Calculated properties

Formula	Symmetry	Theory	Remark	Energy difference ΔE with respect to the fluorite structure [meV per atom]
zirconia	Pca2$_{1}$	PBEsol	-	-30.32
CoSi2	I4/mmm	r2SCAN	doubtful: it includes the strain energy of another functional's geometry	425.9
tetragonal hafnium oxide	-	PBEsol	-	-23.01
orthorhombic strontium fluoride	-	PET-MAD-S 1.6+D3(BJ) (machine-learned potential)	-	26.26